Within DFT (r2SCAN), Sr2ScF7 [P21/c] is found to have a heat of formation of -4.28 eV per atom.
KPbF3 [R3c] was studied in r²SCAN+rVV10, where its mass per unit volume equals 5.43 g/cm³, its energy above the convex hull of competing phases equals 22 meV per atom and its cohesive energy equals 4.06 eV per atom.
Within DFT (r2SCAN), Co2Ge3S8 [I-4] is found to have a largest altermagnetic band splitting of 0.61 eV, an average altermagnetic spin splitting of 0.138 eV and an energy of the lowest non-altermagnetic order relative to the lowest altermagnetic order of 0.4 meV per magnetic atom.
Within DFT (PBE), Rh3Sb4 [C2/m] is found to have a heat of formation of -0.42 eV per atom.
Within r²SCAN+rVV10, HgTlSi5As3 [R3m] is found to have an electron effective mass in the lightest direction of 0.40 m_e, a heaviest principal electron mass of 0.95 m_e, an electron density-of-states effective mass of 0.77 m_e, a vertical energy gap from the conduction band edge to the next band up of 0.00 eV, a minimum energy separation to the next conduction band for states near the CBM of 0.00 eV and a splitting between the spin-up and spin-down conduction band minima of 0.00 eV.
Within DFT (PBE), LiHSe [P63/m] is found to have a magnetization M of 0.00 Bohr magnetons per atom.
Cs2NaCmCl6 [Fm-3m] was studied in r²SCAN+rVV10 (remark: the magnetic order is undecided), where its maximum local magnetic moment equals 6.65 μB, its μ_0M_s equals 0.26 T and its lowest energy among non-FM spin configurations, referenced to FM equals 0.0 meV per magnetic atom.
ordered RbIn0.5Ga0.5H2 [Pmma] was studied in DFT (r2SCAN), where its magnetization M equals 0.00 Bohr magnetons per atom.
Within DFT (PBE), Ta2Fe3Co [P63/mmc] is found to have a maximum local magnetic moment of 1.39 μB, a μ_0M_s of 0.00 T, a Fermi-level spin polarization magnitude of 0.0 % and a lowest energy among non-FM spin configurations, referenced to FM of -8 meV per magnetic atom.
Within DFT (r2SCAN), Ba2Mg4Cd13 [R3m] is found to have a calculated electronic band gap of 0.00 eV.
Within DFT (r2SCAN), Fe2GeS4 [P-42m] is found to have a magnetization M of 0.00 Bohr magnetons per atom.
Within DFT (r2SCAN), LuRu2C2 [P-3m1] is found to have a heat of formation of -0.20 eV per atom.
Within r²SCAN+U+rVV10, CdMnI4 [C2/m] is found to have a mass per unit volume of 5.34 g/cm³ and an energy above the convex hull of competing phases of 3 meV per atom.
Within r²SCAN+U, Na4Cr3F12 [P42/n] (remark: the magnetic order is undecided) is found to have a magnetization M of 0.53 Bohr magnetons per atom.
Within DD-r²SCANH with spin-orbit coupling, YHS [P63/mmc] is found to have an excess of the smallest direct bandgap over the fundamental bandgap at the DD-r2SCANH level of 0.00 eV.
Within r²SCAN+rVV10, MnCu3Ge2 [P-3m1] is found to have a calculated electronic band gap of 0.00 eV.